DFT results

- interstitial O solute atom at the Σ27 asymmetric grain boundary of bcc W, (1 -4 1)/(-11 -4 5), 35.4°, site ranked 3 of 88 from the most stable by a learned potential, 0.78 solute atoms per nm²: DFT-PBEsol (remark: not checked against measurements) segregation energy E_seg, referenced to the lowest-energy site in bulk W (negative means segregation is favorable) -3.17 eV